Formula & Space group & Method & Remark & Result \\
\hline
ZnSc4N3 & P6_3/mmc, hexagonal & DFT-r2SCAN & - & largest atomic moment 0.04 μB; magnetisation 0.03 T; size of the spin polarisation at Fermi level 42 % \\
Ti2AuC & P4/nmm, tetragonal & DFT-r2SCAN & - & bulk modulus 183 GPa \\
LiCrVO4 & Imma, orthorhombic & r²SCAN+U & the magnetic order is undecided & largest atomic moment 2.40 μB; magnetisation 0.00 T; lead of parallel spins over the best other order -16 meV per magnetic atom \\
Pb3WN4 & R3m, rhombohedral & DFT-HSE06 & - & theoretical least direct gap 3.10 eV; density 8.33 g/cm³ \\
Na2HgTe & Fm-3m & QSGW with the vertex & - & band gap by QSGW with the vertex 1.74 eV; least direct gap by QSGW with the vertex 1.74 eV \\
TaMoC & P-3m1 & DFT-PBEsol & - & net magnetic moment 0.0 μB per atom \\
CuV3O9 & C2/c, monoclinic & DFT-r2SCAN & - & density 3.17 g/cm³; energy above competing phases 65 meV/atom; cohesive energy 5.42 eV/atom \\
ReGaSi & P4/nmm & DFT-r2SCAN & - & shear modulus 171 GPa; Young's modulus 408 GPa \\